Task: estimate the r2SCAN+rVV10 result for KLiAg₆Se₄ (Cm, no. 8) (remark: doubtful: it includes the strain energy of another functional's geometry).
Answer: energy of mixing from KAg3Se2 and LiAg3Se2 in the C2/m structure 27.79 meV/atom